RhCo2Ag in P3m1 / SCAN / net magnetization: 1.05 μ_B/atom